Computed values

Compound	Symmetry	System	Functional	Remark	Result
orthorhombic Pca2₁ HfO2	-	(011) film, ε_biax = +1%, homogeneous ferroelectric switching with a tetragonal intermediate structure	HSE06 on r²SCAN+rVV10 geometries	the tetragonal structure is no minimum here, so the path may pass by others	computed band gap (at the transition state) 6.40 eV
α-cristobalite SiO2(101) with 4.9 × 10^14 cm⁻² single silanols, after adsorbing 1.2 × 10^14 cm⁻² HF	-	lateral cell area of 1.63 nm²	r²SCAN+rVV10	-	mean net atomic charge (Bader) of added F with 1 Si neighbours -0.87 e; average F–Si distance for added F with 1 bonded Si neighbours 1.586 Å
IGZO	#10	point defect Co_Ga, Ga and Zn ordered in rows, charge +1, spin 3/2, about Cs symmetry, nucleus: In with 6 O at 2.15 to 2.31 Å, 3.68 Å from the atom with the most spin	r²SCAN on HSE06 geometries	the ground state is unsure	¹¹⁵In nuclear quadrupole coupling constant 213 MHz; Voronoi spin population of the atom 0.000 electrons
Si(100)-(2×1) with two H per dimer, one on each dimer atom	-	SiH3(NSi2H6) adsorbed, 1.18 nm² slab cell, gas phase at 10 Pa	transition-state theory on optB88-vdW//r²SCAN+rVV10	not checked against measurements	log₁₀ of the equilibrium fractional surface coverage of the undissociated molecule at 250 °C, reactions excluded -8.1
adsorbed CH2CNC on Ru(10-15)	-	-	optB88-vdW//rev-vdW-DF2	the same calculation in rev-vdW-DF2 missed its lab check	formation energy E_f with respect to gaseous CH4, NH3 and H2 3.31 eV
pristine Mo(110)	-	reaction C4H10O3P* → C4H9* + HO3P* at a full inhibitor layer of butylphosphonic acid (bound by BuPO3H2 → PC4H10O3* + ½ H2; 5.9 per nm²), lateral cell area: 1.54 nm²	optB88-vdW//r²SCAN+rVV10	r2SCAN+rVV10 missed its lab check on layers' densities and losses; a lower path may exist; a structure isn't fully relaxed; other bonds change too	activation energy 5.11 eV